DFT results

With DFT-PBEsol, we obtain for a Hg2 U1(112̄0) slab [No. 191] (5.1 Å film) a work function of 4.1 eV.

With DFT-r2SCAN, we obtain for a Ta-for-Ru substitution (Ta_Ru) in B3 Ru2 [No. 194] (1 in 16) a substitution energy of 0.4 eV.

Calculations on a neutral missing Ir atom (V_Ir) in Co4 Ir1 Zr1 [No. 216] (24-atom cell) with DFT-r2SCAN yield a mean outward shift of the defect site's first shell of neighbours of 0.023 Å and a largest shift of a host atom of 0.058 Å.

With SCAN, we obtain for a Zn-for-Si substitution (Zn_Si) in S1 Si1 Zr1 [No. 129] (1 in 8) (remark: doubtful: it includes the strain energy of another functional's geometry) a substitution energy of 0.7 eV.

Calculations on a Co-for-Zn substitution (Co_Zn) in ilmenite-type ZnGeO₃ (1 in 8) with DFT-r2SCAN yield a net spin moment of the cell of 3 μB and a largest spin moment on one atom of 2.615 μB.

With revPBE0, we obtain for a Cd-for-Y substitution (Cd_Y) in O7 Si2 Y2 [No. 11] (1 in 8) a calculated widest gap near the Fermi level of 5.899 eV, a calculated gap between filled and empty levels of 0.946 eV, a net spin moment of the cell of 1 μB and a largest spin moment on one atom of 0.423 μB.

With DFT-r2SCAN, we obtain for In1 Nb5 [No. 123] a density of states within about 0.4 eV of the Fermi level of 0.806 states/eV per atom.

With DFT (LDA), we obtain for Ba2IrCuS4O2 [C2/m] (remark: doubtful) a density of states within about 0.4 eV of the Fermi level of 0.692 states/eV per atom.

With DFT-r2SCAN, we obtain for a Zn-for-Al substitution (Zn_Al) in Al2 Ir1 O6 [No. 136] (1 in 8) a lattice constant a of 4.415 Å, a lattice constant c of 8.857 Å, a mean distance from the doped site to its 6 nearest neighbours of 2.007 Å and a change in volume per atom of 1.394 %.

Calculations on Ba1 Co2 Ga3 [No. 63] with DFT-HSE06 yield a density of states within about 0.4 eV of the Fermi level of 0.450 states/eV per atom.

With DFT-HSE06, we obtain for a thin film exposing the (112̄0) face of Ni1 Pd1 (about 8 Å thick) a density of states within about 0.2 eV of the Fermi level of 0.288 states/eV per atom, a spin polarisation near the Fermi level of -0.58 % and a largest spin moment on one atom of 1.290 μB.

With DFT-HSE06, we obtain for the (010) surface of PdCu5Zn6 [Cmmm] (17.2 Å film) a density of states within about 0.2 eV of the Fermi level of 0.257 states/eV per atom.